amorphous SiO$_{2}$ with a surface Si-CH$_{3}$ density of 4.1 nm⁻², Cl atom (bonded to Ta; Cl-Ta 2.25 Å) of intact adsorbed TaCl5, adsorbed at an areal density of 0.69/nm² by r²SCAN+rVV10 (remark: one small patch, and a learned potential made the glass) -> Δz above the uppermost heavy atom of the adsorbate-free surface 3.6 Å